Computed values

| compound | space group | case | functional | remark | result |
|---|---|---|---|---|---|
| Ga4Mn | Im-3m | - | HSE06 | - | average volume per atom 18.1 Å3/atom |
| La3Si2N3O4 | I-4m2 | - | LDA | doubtful: it includes the strain energy of another functional's geometry | heat of formation -2.63 eV per atom |
| ordered Sc2P0.5As0.5Bi | P2/m | pressurized to 0.5 GPa | HSE06 | - | theoretical band gap 0.00 eV |
| Cu3TaTi4 | P4/mmm | - | MACE-MPA-0 (machine-learned potential) | - | bulk modulus B 124 GPa |
| Cu8Co | I4/mmm | - | EAM (force field) | - | G_H 50.94 GPa; Young's modulus (Voigt–Reuss–Hill average) 135.7 GPa; C11 222.6 GPa; C12 63.10 GPa; C13 116.8 GPa; C33 169.1 GPa |
| W4Ta | R-3m | -1% isotropic strain within the (11-20) plane | HSE06 | - | lowest zone-center optical phonon frequency (negative if imaginary) 172.1 cm⁻¹ |
| ordered Hg0.5Zn0.5Se0.5Te0.5 | I212121 | pressurized to 8 GPa | LDA | - | average volume per atom 24.6 Å3/atom |
| Ga5InAs6 | P-4m2 | - | PBEsol | without LO-TO splitting | highest phonon wavenumber at q = 0 (without LO–TO splitting) 271 cm⁻¹ |
| TiSnHf2O8 | Cmm2 | - | r2SCAN+D3(BJ)-ATM | - | conduction-band effective mass 1.21 m_0 |
| AuF2 (gold difluoride) | Cmce | -2% uniaxial strain parallel to [001] | HISS | - | near-Fermi-level density of states (DOS, window half-width ≈ 0.2 eV) 0.323 states/eV per atom |
| ordered NaAgCl1.5Br0.5 | P4/mmm | - | PBEsol | - | reciprocal of the direction-averaged inverse hole effective mass 0.543 m_0; G_H 12.67 GPa; Young's modulus (Voigt–Reuss–Hill average) 34.26 GPa; largest normal-mode wavenumber at the simulation cell's Brillouin-zone center 213.3 cm⁻¹; mixing energy relative to Na4Cl3Br and Ag4Cl3Br in the Pm-3m structure 8.382 meV atom⁻¹; Poisson's ratio from the Hill-averaged bulk and shear moduli 0.352 |
| ScK2O6Cl | Fm-3m | - | optB88-vdW | - | average volume per atom 11.4 Å3/atom |
| CuNbSe2 | P63mc | - | HSE06 | - | heat of formation -0.77 eV per atom |
| Ga2PN | Cm | - | MVS | - | theoretical band gap 0.50 eV |
| ordered Mg0.5Zn0.5O | R3m | pressurized to 6 GPa | PBEsol | - | average volume per atom 11.3 Å3/atom |
| CsSnGaF6 | P1 | -1.2% uniaxial strain along [001] | CAM-B3LYP | - | total energy per atom referenced to zero strain 0.127 meV atom⁻¹; uniaxial stress (tension positive) -0.171 GPa |
| AlIrW6 | Pm-3 | - | LDA | - | average volume per atom 15.1 Å3/atom |
| CuLuO2 | P63/mmc | - | PBEsol | - | heat of formation -2.38 eV per atom |
| NaRb2TlBr6 | R-3 | - | PBEsol | doubtful: the cell is unstable against strain in DFT | C11 24.06 GPa; C12 16.25 GPa; C13 11.06 GPa; C33 19.30 GPa; C44 -6.31 GPa |
| SnZrTe4 | P2/m | - | rVV10 | doubtful | near-Fermi-level density of states (DOS, window half-width ≈ 0.2 eV) 0.562 states/eV per atom |
| GaNaAs | C2/m | pressurized to 6 GPa | HSE06 | - | unit-cell edge length a 9.545 Å; b-axis length 3.860 Å; c-axis length 6.830 Å; theoretical density 4.505 g/cm³; avg. NN distance r_NN 2.576 Å; minimum distance from Na to its nearest neighbors 2.800 Å |
| Hf2AlN3 | Immm | - | PET-OMat-S (machine-learned potential) | - | average volume per atom 10.8 Å3/atom |
| Ga2SeS | R3m | -0.5% uniaxial strain along [1-100] | SevenNet-l3i5+D3(BJ) (machine-learned potential) | - | lowest zone-center optical phonon frequency (negative if imaginary) 14.23 cm⁻¹ |
| GaAlZnSe3Te | P1 | - | PBEsol | without LO-TO splitting | highest phonon wavenumber at q = 0 (without LO–TO splitting) 354 cm⁻¹ |